Calculated properties

Formula	Space group	System	Method	Remark	Isotropic hyperfine interaction with the ²⁹Si nucleus [MHz]	Axial component b of the ²⁹Si hyperfine tensor (A∥ = a + 2b) [MHz]
diamond cubic elemental silicon	-	Si_i defect, charge -1, spin 1/2, about C2v symmetry, nucleus: Si with 4 Si at 2.35 to 2.36 Å, 6.72 Å from the atom with the most spin, mean of 4 alike	r²SCAN on HSE06 geometries	probably depends on the cell's size; sensitive to the k-mesh; rough, as it's sensitive to the k-mesh; the isotropic part lacks core polarization	-6.17	-0.29
4H-SiC	P63mc	vacancy of C next to a vacancy of C, 4H polytype, charge +1, spin 1/2, on the hexagonal site of C and the quasi-cubic site of C, about Cs symmetry, nucleus: Si with 2 C at 2.02 to 2.03 Å and 3 Si at 2.38 to 2.64 Å, 2.62 Å from the atom with the most spin	r²SCAN on HSE06 geometries	the isotropic part lacks core polarization	89.7	-9.06
α-quartz SiO2	P3221	F on O's site next to a vacancy of Si, charge -2, spin 1/2, about C1 symmetry, nucleus: Si with 4 O at 1.61 to 1.62 Å, 4.23 Å from the atom with the most spin	HSE06	HSE06, which gave the structure, may spread the hole too far; the isotropic part lacks core polarization	-3.78	-0.52
beta-Si3N4	P63/m	Zn on Si's site, charge -1, spin 1/2, about Cs symmetry, nucleus: Si with 4 N at 1.73 to 1.74 Å, 3.34 Å from the atom with the most spin, mean of 2 alike	HSE06	the isotropic part lacks core polarization	2.70	-0.59